* orthorhombic SrCaTl(101) [Pnma, #62]: PBEsol surface energy 0.58 J/m²